| Formula | Space group | System | Functional | Undoped Seebeck coefficient at 300 K (scattering rate proportional to the DOS) [μV K⁻¹] |
|---|---|---|---|---|
| GaTlAs$_2$ | Pmc2$_1$ | temperature: 300 | scattering in proportion to the density of states in r2SCAN with spin-orbit coupling | -178 |
| ordered K$_{0.5}$Li$_{0.5}$ZnBi | P-3m1 | temperature: 300 | scattering in proportion to the density of states in r2SCAN with spin-orbit coupling | 22 |